{"formula": "B2 LiMg", "sg": "Pm-3m", "xc": "r²SCAN", "CIELAB lightness L*": 91, "a* coordinate in CIELAB color space": -3, "CIE b*": 4, "colour coordinate C* (CIELAB)": 5}
{"formula": "Zn₅Ge", "sg": "Cmmm", "xc": "r²SCAN", "CIELAB lightness L*": 93, "a* coordinate in CIELAB color space": 0.00, "CIE b*": -1, "colour coordinate C* (CIELAB)": 1}
{"formula": "LaRhGe₂", "sg": "Immm", "xc": "r²SCAN", "CIELAB lightness L*": 74, "a* coordinate in CIELAB color space": -3, "CIE b*": 3, "colour coordinate C* (CIELAB)": 4}
{"formula": "Ti₂PdPt", "sg": "Cmmm", "xc": "r²SCAN", "CIELAB lightness L*": 78, "a* coordinate in CIELAB color space": 2, "CIE b*": 5, "colour coordinate C* (CIELAB)": 6}